- Pd7Mg5Li17Ge7Te4 in R3m: r2SCAN+rVV10 ρ × λ 25.6 10⁻¹⁶ Ω m², best-axis resistivity scaling figure of merit ρ_0 × λ 17.1 10⁻¹⁶ Ω m², spin polarization of the current (negative for minority spin) 0.00 %
- RhO2 (rhodium dioxide) in I4/m: PBEsol ρ × λ 54.9 10⁻¹⁶ Ω m², best-axis resistivity scaling figure of merit ρ_0 × λ 36.7 10⁻¹⁶ Ω m², product of bulk resistivity and mean free path along the least favourable axis 73.2 10⁻¹⁶ Ω m², spin polarization of the current (negative for minority spin) 0.00 %, plasma frequency anisotropy ω_p,max/ω_p,mid 1.3
- VTaN in P4/nmm: r2SCAN ρ × λ 11.2 10⁻¹⁶ Ω m², best-axis resistivity scaling figure of merit ρ_0 × λ 8.2 10⁻¹⁶ Ω m², product of bulk resistivity and mean free path along the least favourable axis 39.1 10⁻¹⁶ Ω m², spin polarization of the current (negative for minority spin) 0.00 %
- Mo10Re3Al in P4/mmm: r2SCAN ρ × λ 13.7 10⁻¹⁶ Ω m², best-axis resistivity scaling figure of merit ρ_0 × λ 11.0 10⁻¹⁶ Ω m², product of bulk resistivity and mean free path along the least favourable axis 27.5 10⁻¹⁶ Ω m², spin polarization of the current (negative for minority spin) 0.00 %
- TiAl9Cu5S20 in R-3m: r2SCAN ρ × λ 29.3 10⁻¹⁶ Ω m², best-axis resistivity scaling figure of merit ρ_0 × λ 26.1 10⁻¹⁶ Ω m², product of bulk resistivity and mean free path along the least favourable axis 38.5 10⁻¹⁶ Ω m², spin polarization of the current (negative for minority spin) 0.00 %
- Ir6Ba4O19 in I23: r2SCAN ρ × λ 81.8 10⁻¹⁶ Ω m², best-axis resistivity scaling figure of merit ρ_0 × λ 81.8 10⁻¹⁶ Ω m², product of bulk resistivity and mean free path along the least favourable axis 81.8 10⁻¹⁶ Ω m², spin polarization of the current (negative for minority spin) 0.00 %
- FeCo2Si6 in P-3m1: r2SCAN ρ × λ 11.8 10⁻¹⁶ Ω m², best-axis resistivity scaling figure of merit ρ_0 × λ 10.8 10⁻¹⁶ Ω m², product of bulk resistivity and mean free path along the least favourable axis 14.6 10⁻¹⁶ Ω m², spin polarization of the current (negative for minority spin) 0.00 %
- Mg5Bi4Y15AsSe15 in P4/mmm: r2SCAN+rVV10 ρ × λ 22.5 10⁻¹⁶ Ω m², best-axis resistivity scaling figure of merit ρ_0 × λ 18.0 10⁻¹⁶ Ω m², product of bulk resistivity and mean free path along the least favourable axis 44.6 10⁻¹⁶ Ω m², spin polarization of the current (negative for minority spin) 0.00 %
- CoAl3 in P63/mmc: r2SCAN ρ × λ 24.5 10⁻¹⁶ Ω m², best-axis resistivity scaling figure of merit ρ_0 × λ 24.5 10⁻¹⁶ Ω m², product of bulk resistivity and mean free path along the least favourable axis 24.6 10⁻¹⁶ Ω m², spin polarization of the current (negative for minority spin) 0.00 %
- cubic perovskite NbBaO3 in Pm-3m: r2SCAN ρ × λ 15.2 10⁻¹⁶ Ω m², best-axis resistivity scaling figure of merit ρ_0 × λ 15.2 10⁻¹⁶ Ω m², product of bulk resistivity and mean free path along the least favourable axis 15.2 10⁻¹⁶ Ω m², spin polarization of the current (negative for minority spin) 0.00 %
- Nb4Zr4Sr7O24 in R3: PBEsol ρ × λ 33.0 10⁻¹⁶ Ω m², best-axis resistivity scaling figure of merit ρ_0 × λ 32.1 10⁻¹⁶ Ω m², product of bulk resistivity and mean free path along the least favourable axis 33.5 10⁻¹⁶ Ω m², spin polarization of the current (negative for minority spin) 0.00 %
- MoKO3 in Pm-3m: r2SCAN ρ × λ 14.1 10⁻¹⁶ Ω m², best-axis resistivity scaling figure of merit ρ_0 × λ 14.1 10⁻¹⁶ Ω m², product of bulk resistivity and mean free path along the least favourable axis 14.1 10⁻¹⁶ Ω m², spin polarization of the current (negative for minority spin) 4 %